DFT results

[r2SCAN+rVV10] pristine (110) facet of rutile-type SnO2, surface O atom (bonded to 3 Sn; 1.3 Å below the surface's top heavy atom; one of 12 alike): shortest bond length O-Sn = 2.05 Å, longest bond length O-Sn = 2.11 Å